First-principles data

WSi2 on Si(110), with segregated Cl was studied in DFT (r2SCAN), where its interface energy equals 1.51 J m⁻².
Within DFT (r2SCAN), YSi on Si(001), with segregated As is found to have an interface energy of 0.69 J m⁻².
Within r2SCAN+rVV10 with HSE06 band edges, a Li(110) contact on trigonal Si3N4(10-10) (remark: this method failed a lab check: a barrier's change between two metals on one substrate) is found to have an Ec − EF at the interface of 2.87 eV and an EF − Ev at the interface of 3.27 eV.
largely disordered PbTa deposited on amorphous ZrO2, with 4.5 O/nm² at the interface was studied in DFT (r2SCAN) (remark: a learned potential made the glass), where its vacuum work function of the separated metal slab equals 4.500 eV.
a NbRh3(111)/ZnPdF6(01-12) junction was studied in r2SCAN+rVV10, where its minimum distance across the interface d_min equals 1.87 angstrom and its interface dipole potential equals -2.61 eV.
Within DFT (r2SCAN), V3Pt/AlGaAs2(110) is found to have an interface energy of 1.15 J m⁻².
Within r2SCAN+rVV10, a SrTiO3(100)/ZrS3(001) junction is found to have a minimum distance across the interface d_min of 3.08 angstrom.
Within r2SCAN+rVV10 with HSE06 band edges, BeTe(100)/Ga2AsP(001) [zincblende (100)], lattice match 4 (remark: not checked against measurements) is found to have a valence band offset (BeTe relative to Ga2AsP) of 0.27 eV and a conduction band offset (BeTe relative to Ga2AsP) of 0.89 eV.
Os on AlGaN2(0001) was studied in r2SCAN with HSE06 band edges (remark: this method failed its lab check), where its Ec − EF at the interface equals 2.59 eV and its EF − Ev at the interface equals 1.59 eV.
Within r2SCAN+rVV10 with HSE06 band edges, a Ni3Sn4(100) contact on GaP(110) (remark: this method failed a lab check: a barrier's change between two metals on one substrate) is found to have an Ec − EF at the interface of 1.49 eV and an EF − Ev at the interface of 0.72 eV.
Sb in place of Si at the interface of ScSi(010) on Si(001) (1.69×10¹⁴ per cm²) was studied in hybrid DFT (HSE06) (remark: a lone dopant may differ; an idealized interface; the same calculation in r2SCAN failed its lab check), where its E(solute at interface) − E(solute in bulk ScSi) equals -0.44 eV and its transfer energy from bulk Si to bulk ScSi equals -0.80 eV.
Within r2SCAN with HSE06 band edges, VPd2 on InGaP2(110) (remark: this method failed its lab check) is found to have an Ec − EF at the interface of 0.93 eV and an EF − Ev at the interface of 0.80 eV.
Pm-3m LiTl(110) on Ibam Ba2ZnBi2(010) was studied in r2SCAN+rVV10 (remark: this method failed a lab check: work of separation), where its interface separation energy equals 0.71 J m⁻².
Within r2SCAN+rVV10, a ScPt3(100)/SrMg(100) junction is found to have an interface separation energy of 3.60 J m⁻², a minimum distance across the interface d_min of 2.54 angstrom and a contact potential difference (CPD) of 1.86 eV.
a La2SiO5(100)/cubic HfO2(110) junction was studied in r2SCAN+rVV10, where its interface separation energy equals 1.41 J m⁻², its minimum distance across the interface d_min equals 2.06 angstrom and its interface dipole potential equals -0.76 eV.
Within r2SCAN+rVV10 with HSE06 band edges, trigonal SiO2(01-11)/SrTe(100) is found to have a valence band offset (SiO2 relative to SrTe) of -3.97 eV and a conduction band offset (SiO2 relative to SrTe) of 1.70 eV.
CuGa2/6H-SiC(000-1) was studied in DFT (r2SCAN), where its interface energy equals 1.03 J m⁻².
PbBrF(001)/InGaO3(11-20) was studied in r2SCAN+rVV10 with HSE06 band edges, where its valence band offset (PbBrF relative to InGaO3) equals -0.78 eV.
Within r2SCAN+rVV10, a TaB(111)/GaGeTe(0001) junction is found to have a minimum distance across the interface d_min of 2.80 angstrom and an interface dipole potential of 0.37 eV.
Within r2SCAN+rVV10 with HSE06 band edges, a Ta(110) contact to monolayer Bi2Se3 (remark: the sheet didn't stay whole; this method failed a lab check: a barrier's change between two contacts, against spectra) is found to have an EF − Ev at the interface of 1.331 eV.
ErAu2/α-Ga2O3(0001) was studied in r2SCAN with HSE06 band edges (remark: this method failed its lab check; 4f levels left out), where its Ec − EF at the interface equals -0.13 eV and its EF − Ev at the interface equals 4.75 eV.
amorphous Ti0.9Sn0.1O1.71N0.19 on GaN was studied in dielectric-dependent PBE0 (remark: a learned potential made the glass), where its theoretical electronic band gap of the insulating layer equals 3.808 eV.
Within HSE06+SOC, Ga0.6875In0.3125P/In0.0625Al0.9375As0.125P0.875, (001) orientation, at the in-plane lattice constant of GaAs is found to have a conduction band offset (In0.0625Al0.9375As0.125P0.875 relative to Ga0.6875In0.3125P) of -0.440 eV, a valence band offset (Ga0.6875In0.3125P relative to In0.0625Al0.9375As0.125P0.875) of 0.398 eV, a theoretical energy gap of Ga0.6875In0.3125P of 1.960 eV and a theoretical energy gap of In0.0625Al0.9375As0.125P0.875 of 1.918 eV.
Within DFT (r2SCAN), VPt3/β-Ga2O3(010) is found to have an interface energy of 1.31 J m⁻².
Within a dielectric-dependent hybrid+SOC, β-Ga1.5In0.5O3/β-Al0.25In0.5Ga1.25O3, (001) orientation, at the in-plane lattice constant of β-Al0.25In0.5Ga1.25O3 (remark: this method failed a lab check: barrier for holes) is found to have a valence band offset (β-Ga1.5In0.5O3 relative to β-Al0.25In0.5Ga1.25O3) of -0.073 eV.
Within r2SCAN+rVV10, a CuAu3(100)/TeO2(100) junction (remark: this method failed a lab check: work of separation) is found to have an interface separation energy of 0.79 J m⁻².
Within r2SCAN+rVV10, a Ru7B3(11-20)/BAs(110) junction is found to have a minimum distance across the interface d_min of 2.07 angstrom and an interface dipole potential of -0.27 eV.
largely disordered Ca3Pb deposited on amorphous ZrO2, with 2 O/nm² at the interface was studied in DFT (r2SCAN) (remark: a learned potential made the glass; this method failed its lab check), where its eWF equals 3.527 eV.
a PtSb(10-10)/ZrGe(110) junction was studied in r2SCAN+rVV10, where its interface separation energy equals 1.70 J m⁻², its minimum distance across the interface d_min equals 2.54 angstrom and its contact potential difference (CPD) equals 0.59 eV.
BeTe(110)/CuInSe2(110) was studied in r2SCAN+rVV10 with HSE06 band edges, where its valence band offset (BeTe relative to CuInSe2) equals 0.00 eV.
Se_Si at the graded SiO2/Si(001) interface (1.69×10¹⁴ atoms/cm²) was studied in DFT (r2SCAN) (remark: another sort of site lies lower; energies inside the oxide are probably several eV too high; a lone dopant may differ; an idealized interface; this method failed its lab check), where its energy of the substitutional solute deep inside the Si region, relative to the primary interface site equals 0.95 eV, its energy at the substitutional site in the sixth Si atomic layer relative to the main interface site equals 1.00 eV, its energy difference ΔE (substitutional site in the 3rd Si atomic plane minus main interfacial site) equals 0.72 eV, its dopant energy on the Si lattice site in the second Si atomic layer from the interface, relative to the primary interface site equals 0.18 eV, its site energy w.r.t. the main interface site (substitutional, 1st Si atomic layer) equals 0.00 eV and its relative total energy with the impurity replacing an interfacial O atom, main interface site as zero equals -1.06 eV.
Within r2SCAN+rVV10, an Al(111) coating on HfC(110) (rock salt structure) is found to have a film–substrate separation of 1.96 angstrom.